Calculated properties

B2 IrAl (Pm-3m, No. 221), biaxially strained by +1.5% in the (111) plane, cell otherwise fixed | SCAN+rVV10 | electronic DOS in a window of about ±0.2 eV centered on the Fermi energy 0.266 states/eV per atom | E_strained − E_unstrained 12.73 meV/atom | average in-plane stress (tensile positive) 9.307 GPa
IrRuZnGa (F-43m) | GGA-PBEsol | electronic DOS in a window of about ±0.2 eV centered on the Fermi energy 0.933 states/eV per atom | ⟨v_F⟩ 4.344 10⁵ m/s
ScSe (P6₃/mmc, No. 194) | GGA-PBEsol | electronic DOS in a window of about ±0.2 eV centered on the Fermi energy 0.687 states/eV per atom | ⟨v_F⟩ 3.363 10⁵ m/s | Hill-averaged shear modulus G_H 51.29 GPa | VRH Young's modulus 129.6 GPa | C11 134.5 GPa | C12 46.54 GPa
HfPt₂Se₃Te₃ (P3m1, No. 156) | r²SCAN+rVV10 | electronic DOS in a window of about ±0.2 eV centered on the Fermi energy 0.228 states/eV per atom
NbMo2Te6 (C2/m) | HSE | electronic DOS in a window of about ±0.2 eV centered on the Fermi energy 0.237 states/eV per atom
Nb₄ReMo (Cmmm, No. 65), under 1.5 GPa pressure | GGA-PBEsol | electronic DOS in a window of about ±0.2 eV centered on the Fermi energy 0.560 states/eV per atom
CoPd5 (Cmmm), at 7.5 GPa | TPSS (remark: doubtful: the cells may be in different spin or electronic states, so their differences needn't come from the stated change) | electronic DOS in a window of about ±0.2 eV centered on the Fermi energy 1.119 states/eV per atom | electron spin polarization in an energy window around E_F -43.09 % | maximum local spin moment 2.111 μB
BaZnAlGa₂ (Imm2, No. 44) | r²SCAN+SOC | electronic DOS in a window of about ±0.2 eV centered on the Fermi energy 0.337 states/eV per atom
Ca2TaO4 (I4/mmm) | HSE | electronic DOS in a window of about ±0.2 eV centered on the Fermi energy 0.323 states/eV per atom
V₂Ru₃Ir₃ (R-3m, No. 166), +3.6% [0001]/[11-20] shear strain | r²SCAN | electronic DOS in a window of about ±0.2 eV centered on the Fermi energy 0.756 states/eV per atom | E_strained − E_unstrained 8.746 meV/atom | shearing stress 5.729 GPa
Sr₂FeMoO₆ (P4/mmm, No. 123) | TPSS (remark: doubtful) | electronic DOS in a window of about ±0.2 eV centered on the Fermi energy 0.251 states/eV per atom | electron spin polarization in an energy window around E_F -55.86 % | maximum local spin moment 3.516 μB
Ge₃Se₄ (C2/m, No. 12), biaxially strained by +1.6% in the (010) plane, cell otherwise fixed | GGA-PBEsol | electronic DOS in a window of about ±0.2 eV centered on the Fermi energy 0.351 states/eV per atom | E_strained − E_unstrained 3.579 meV/atom | average in-plane stress (tensile positive) 1.792 GPa
Fe3AlN4 (R3m), +2.4% biaxial strain in the (0001) plane | LDA | electronic DOS in a window of about ±0.2 eV centered on the Fermi energy 0.658 states/eV per atom | maximum local spin moment 0.003 μB
RuCo₂NiAl₄ (P4/mmm, No. 123), (100) biaxial strain, ε = -2.4% | HSE | electronic DOS in a window of about ±0.2 eV centered on the Fermi energy 0.223 states/eV per atom | electron spin polarization in an energy window around E_F 8.58 % | maximum local spin moment 1.220 μB
Hf₄N (Cmce, No. 64) | GGA-PBEsol | electronic DOS in a window of about ±0.2 eV centered on the Fermi energy 0.614 states/eV per atom
Mn₂HgGa (P4/mmm, No. 123), at the lattice parameters of Mn₂ZnGa | MS-B86bl | electronic DOS in a window of about ±0.2 eV centered on the Fermi energy 0.436 states/eV per atom | ⟨v_F⟩ 4.476 10⁵ m/s | electron spin polarization in an energy window around E_F -17.71 % | maximum local spin moment 2.702 μB
HfZr4Hg (P4/mmm) | GGA-PBEsol | electronic DOS in a window of about ±0.2 eV centered on the Fermi energy 1.076 states/eV per atom | Hill-averaged shear modulus G_H 37.29 GPa | VRH Young's modulus 99.97 GPa | C11 160.2 GPa | C12 57.90 GPa | C13 89.86 GPa
Pd5Ni (C2/m), on the lattice of Pd5Au | r²SCAN | electronic DOS in a window of about ±0.2 eV centered on the Fermi energy 1.287 states/eV per atom | electron spin polarization in an energy window around E_F -75.60 % | maximum local spin moment 1.152 μB
ScFeC₂ (Amm2, No. 38), (001) biaxial strain, ε = +1.6% | HSE | electronic DOS in a window of about ±0.2 eV centered on the Fermi energy 0.263 states/eV per atom | electron spin polarization in an energy window around E_F -44.31 % | maximum local spin moment 2.135 μB
PbTeS₄ (P2/m, No. 10) | MS0 | electronic DOS in a window of about ±0.2 eV centered on the Fermi energy 0.216 states/eV per atom
Ce₂AgAuSi₂ (P3m1, No. 156) | mBEEF (remark: doubtful: the run may have ended in a false, metastable or unconverged electronic or spin state) | electronic DOS in a window of about ±0.2 eV centered on the Fermi energy 1.616 states/eV per atom | electron spin polarization in an energy window around E_F 95.35 % | maximum local spin moment 0.892 μB
Au₃Cu₃Sn₂ (Pmmm, No. 47) | WC | electronic DOS in a window of about ±0.2 eV centered on the Fermi energy 0.336 states/eV per atom
Ta₂MoS₄Se₂ (P-6m2, No. 187) | TM | electronic DOS in a window of about ±0.2 eV centered on the Fermi energy 0.591 states/eV per atom
Sn₃InO (Cmcm, No. 63) | GGA-PBEsol | electronic DOS in a window of about ±0.2 eV centered on the Fermi energy 0.404 states/eV per atom